Calculated properties

## monoclinic hafnia, Pd_Hf, charge +1, spin 1/2, about C1 symmetry, nucleus: Hf with 7 O at 2.04 to 2.26 Å, 4.73 Å from the atom with the most spin
DD-PBE0 on HSE06 geometries results
remark: hardly checked against measurements for such a metal; the isotropic part lacks core polarization
A_iso(¹⁷⁷Hf): 0.34 MHz
dipolar ¹⁷⁷Hf hyperfine coupling constant T (A∥ = a_iso + 2T): 0.59 MHz

## HfZrO4 (space group Pc), La on Hf's site next to W on Hf's site, polar orthorhombic phase, Hf and Zr in alternate (001) planes, charge -1, spin 1, about C1 symmetry, nucleus: Hf with 7 O at 2.04 to 2.24 Å, 3.46 Å from the atom with the most spin
HSE results
remark: hardly checked against measurements for such a metal; the isotropic part lacks core polarization
A_iso(¹⁷⁷Hf): 6.94 MHz
dipolar ¹⁷⁷Hf hyperfine coupling constant T (A∥ = a_iso + 2T): 0.30 MHz